Computed values

DyAgCu4 [No. 216]; DFT-r2SCAN; largest spin moment on one atom 4.755 μB
Ca2MnI6 [R-3], sheet, 2 layers; DFT-HSE06; largest spin moment on one atom 4.553 μB
ErSeO3Cl(010) surface [No. 62], d_slab = 3.5 Å; DFT-PBEsol; largest spin moment on one atom 2.790 μB
1T-VS2 [P-3m1]; HSE06+D3(BJ); largest spin moment on one atom 1.255 μB
Li2RuBr6 [No. 162], sheet, 2 layers thick; HSE06+D3(BJ); largest spin moment on one atom 1.623 μB
rhombohedral perovskite potassium niobium oxide, In substituting for Nb, 1 out of 7; DFT-PBEsol; largest spin moment on one atom 0.119 μB
CoFCl [No. 11]; rVV10; largest spin moment on one atom 2.550 μB
FeSb2O6, (100) film, around 9 angstroms thick, outermost oxygen swapped out for selenium; DFT (LDA); largest spin moment on one atom 3.713 μB
SrHfV2O8 [No. 164], neutral vanadium self-interstitial, 36-site supercell; DFT-r2SCAN (remark: doubtful); largest spin moment on one atom 1.673 μB
NaMn3O6 [C2/m]; r2SCAN+rVV10 (remark: doubtful: the run may have ended in a false, metastable or unconverged electronic or spin state); largest spin moment on one atom 2.379 μB
Rb4CuSi2O7 [No. 2]; DFT-r2SCAN; largest spin moment on one atom 0.616 μB
Al4PAsSb2 [R3m], neutral Al-on-Sb antisite (site 2 of 2), 32-atom cell; DFT (LDA); largest spin moment on one atom 0.014 μB